First-principles data

With r2SCAN+rVV10, we obtain for the reaction La-O + H2O → La-OH + H-O of one molecule with one La-O bond in vitreous La2Si2O7 (at one 2.36 Å bond picked for a low product, with the attacked La bonded to 7 O, and the leaving O to 3 La at angles of 109° and 110° to the bond, in the product) (remark: a learned potential made the glass; other bonds change too; the molecule falls apart with no barrier; the attacked bond doesn't fully break) a distance from the attacked La to the leaving O of 2.60 Å, a distance from the attacked La to the molecule's O of 2.45 Å, a distance from the molecule's O to the transferred H of 2.83 Å and a distance from the leaving O to the transferred H of 0.98 Å.